one-shot HSE06 on r2SCAN+rVV10 orbitals and geometries run on a free-standing (001) film of 6 cation layers cut from monoclinic (P21/c) HfO2, with 1 × (O replaced by 2 F) on each face per 26 Å² cell (remark: not checked against measurements) finished: surface energy σ (mean of both faces, relative to the crystal and free HF and H2O at 0 K) = -0.01 J/m², energy with respect to the bulk monoclinic (P21/c) phase and isolated HF and H2O molecules at 0 K = -4.1 meV per cation, ΔE_rxn per O exchanged for 2 F (clean-slab reference, HF consumed, H2O formed, negative if favored) = -2.685 eV, IE shift vs. bare film (from bulk E_v, avg. of both faces) = -0.10 eV